PBE0-D3(BJ)/SMD//B3LYP-D4 gives the aqueous hydrolysis of the Si-O bond of Si(OH)$_{3}$-OPO(OH)$_{2}$ (a cluster model of phosphosilicate glass) assisted by NH$_{3}$ (explicit solvation by 3 further H2O, 1 mol dm⁻³ etchant, by an associative mechanism) (remark: this method missed its lab check) a ΔG of the reactant complex vs. separated reactants (25 °C) of -72.1 kJ/mol, a Gibbs energy of activation for TS1 measured from the separated reactants (Si-O formation and H transfer, 25 °C) of -21.0 kJ/mol, a ΔG of the adduct intermediate with respect to the separate reactants at 25 °C of -22.7 kJ/mol and a product-complex free energy at 25 °C, referenced to the free reactants of -66.7 kJ/mol.
ωB97M-V/C-PCM//B3LYP-D4 gives the aqueous cleavage of the Si-O bond of Si(C(CH3)3)(OH)2-OSiH3 (a cluster model of a low-k film or a silane's monolayer) by water (helped by H3PO4) (explicit solvation by 3 further H2O, 1 mol dm⁻³ etchant, by an associative mechanism) (remark: this method missed its lab check) a ΔG of the reactant complex vs. separated reactants (25 °C) of 8.7 kJ/mol, a ΔG of the adduct intermediate with respect to the separate reactants at 25 °C of 128.8 kJ/mol and a product-complex free energy at 25 °C, referenced to the free reactants of 37.4 kJ/mol.
r2SCAN-D4/SMD//B3LYP-D4 predicts that Si–Si bond rupture in aqueous medium with HF$_{2}$⁻ as the etching species (silicon represented by the cluster SiH(SiH$_{3}$)$_{2}$–SiH$_{3}$) (explicit solvation by 4 further H2O, 1 mol dm⁻³ etchant, by an associative mechanism) (remark: this method missed its lab check) has a ΔG of the reactant complex vs. separated reactants (25 °C) of 24.5 kJ/mol, a free energy of TS1 with respect to the isolated reactants at 25 °C (Si–F formation with 2 H transfers) of 70.2 kJ/mol, a ΔG of the adduct intermediate with respect to the separate reactants at 25 °C of 63.3 kJ/mol, a second transition-state free energy at 25 °C for silicon–silicon bond cleavage with 2 hydrogen transfers, referenced to infinitely separated reactants of 117.0 kJ/mol and a product-complex free energy at 25 °C, referenced to the free reactants of -31.5 kJ/mol.
ωB97M-V/SMD//B3LYP-D4 predicts that the B(OH)$_{2}$-OSi(OH)$_{3}$ + OH⁻ reaction in water (B–O cleavage, borosilicate glass cluster model) (explicit solvation by 4 further H2O, 1 mol dm⁻³ etchant, by an associative mechanism) (remark: this method missed its lab check) has a ΔG of the reactant complex vs. separated reactants (25 °C) of -25.0 kJ/mol, a Gibbs energy of activation for TS1 measured from the separated reactants (B-O formation and H transfer, 25 °C) of 7.5 kJ/mol, a ΔG of the adduct intermediate with respect to the separate reactants at 25 °C of -34.6 kJ/mol, a Gibbs energy of the B–O cleavage transition state (TS2) at 25 °C measured from the reactants at infinite separation of 6.2 kJ/mol and a product-complex free energy at 25 °C, referenced to the free reactants of -24.1 kJ/mol.
ωB97M-V/C-PCM//B3LYP-D4 predicts that the Ge–H bond of GeH(SiH$_{3}$)$_{2}$–H, a SiGe cluster model, cleaved by water with NH$_{3}$ assisting, in water (1 M etchant, +3 explicit H2O, direct reaction, no adduct formed) (remark: this method missed its lab check) has a ΔG of the reactant complex vs. separated reactants (25 °C) of 36.2 kJ/mol, a ΔG$_{TS}$ relative to the free reactants at 25 °C (Ge–O formed, Ge–H broken, H transferred) of 150.6 kJ/mol and a product-complex free energy at 25 °C, referenced to the free reactants of 35.5 kJ/mol.
ωB97M-V/SMD//B3LYP-D4 predicts that the aqueous cleavage of the Zr-O bond of Zr(OH)3-OZr(OH)3 (a cluster model of ZrO2) by OH⁻ (4 further explicit waters, etchant at 1 mol/L, hydrolysis) (remark: this method missed its lab check; includes the metal's uptake of water; the metal may hold too few waters; forms with a further bridge, which can be much lower, were left out) has a ΔG of the reactant complex vs. separated reactants (25 °C) of -125.4 kJ/mol, a Gibbs free energy of activation for Zr–O bond cleavage at 25 °C relative to the separated reactants of -79.6 kJ/mol and a product-complex free energy at 25 °C, referenced to the free reactants of -108.9 kJ/mol.
DLPNO-CCSD(T)/CBS//B3LYP-D4 plus ωB97M-V/SMD solvation gives the aqueous cleavage of the Si-Si bond of SiH(SiH3)2-SiH3 (a cluster model of silicon) by OH⁻ (2 further explicit waters, etchant at 1 mol/L, associative path) (remark: this method missed its lab check) a ΔG of the reactant complex vs. separated reactants (25 °C) of 32.5 kJ/mol, a G$_{rel}$ of the 1st TS (forming Si–O bond, 25 °C, zero at separated reactants) of 45.7 kJ/mol, a relative Gibbs energy of intermediate 1 (adduct, 25 °C, separated reactants = 0) of 27.5 kJ/mol, a G$_{rel}$ of the second TS (Si–Si bond rupture, 25 °C, zero at the isolated reactants) of 54.5 kJ/mol, a ΔG(separated reactants → Int2) at 25 °C, with the bond cleaved and a new substituent on the central atom of 42.1 kJ/mol and a Gibbs free energy change at 25 °C from the isolated reactants to the third transition state (transfer of hydrogen) of 44.1 kJ/mol.
r2SCAN-D4/SMD//B3LYP-D4 gives the Ge–N bond-breaking step in wet etching of surface-oxidized germanium nitride by aqueous H$_{2}$O$_{2}$ (GeF$_{3}$-NH$_{2}$ cluster, no O–O scission) (explicit solvation by 3 further H2O, 1 mol dm⁻³ etchant, by an associative mechanism) (remark: this method missed its lab check) a ΔG of the reactant complex vs. separated reactants (25 °C) of 26.2 kJ/mol, a relative Gibbs energy of intermediate 1 (adduct, 25 °C, separated reactants = 0) of -9.3 kJ/mol, a ΔG of TS2 vs. separated reactants (H transfer, 25 °C) of -11.8 kJ/mol, a G$_{rel}$ of intermediate 2 (adduct, 25 °C, reference: reactants at infinite separation) of -21.1 kJ/mol, a ΔG(separated reactants → adduct IM3) at 25 °C of -51.6 kJ/mol and a ΔG‡ of TS4 measured from the separated reactants (Ge–O bond-forming step, 25 °C) of -43.8 kJ/mol.